Computed values

formula, symmetry, functional, total magnetic moment per atom [Bohr magnetons per atom]
CrPSe3, #12, r2SCAN+rVV10, 0.65